Pd(SeO3)2 [P21/c, monoclinic] by G0W0 with the Bethe-Salpeter equation (from r2SCAN) → lowest G₀W₀-BSE excitation energy at Q = 0 2.24 eV, theoretical binding energy of the exciton associated with the optical gap 0.93 eV
CdAs2O6 (cadmium metaarsenate) [P-31m, trigonal] by G0W0 with the Bethe-Salpeter equation (from r2SCAN) → lowest G₀W₀-BSE excitation energy at Q = 0 5.10 eV, theoretical binding energy of the exciton associated with the optical gap 0.29 eV
Ba2CaO3 [P-3m1, trigonal] by G0W0 with the Bethe-Salpeter equation (from r2SCAN) → lowest G₀W₀-BSE excitation energy at Q = 0 3.92 eV, theoretical binding energy of the exciton associated with the optical gap 0.49 eV
TlBa2LaHf4O12 [Pm, monoclinic] by G0W0 with the Bethe-Salpeter equation (from r2SCAN) → lowest G₀W₀-BSE excitation energy at Q = 0 4.86 eV, theoretical binding energy of the exciton associated with the optical gap 0.40 eV
Hf3TiO8 [I-42m] by G0W0 with the Bethe-Salpeter equation (from r2SCAN) → lowest G₀W₀-BSE excitation energy at Q = 0 4.94 eV, theoretical binding energy of the exciton associated with the optical gap 0.86 eV